DFT results

DFT-HSE06 predicts that EuInAlGe2 [P3m1, trigonal] has a spin polarization near EF of 34.07 %, a modulus of rigidity (Hill average) of 32.48 GPa, a Hill Young's modulus EH of 80.81 GPa, an elastic tensor component C11 of 113.5 GPa, an elastic tensor component C12 of 37.36 GPa and an elastic tensor component C13 of 25.05 GPa.
vdW-DF-cx gives ordered Hf0.5Ti0.5NbN [Pm, monoclinic] (remark: doubtful: it includes the strain energy of another functional's geometry) a ΔEf of -1.27 eV/atom.